## antiperovskite MgCNi$_{3}$, ε$_{biax}$ = -1.6% in the (001) plane
SevenNet-0 (machine-learned potential) results
atomic volume: 10.9 Å3/atom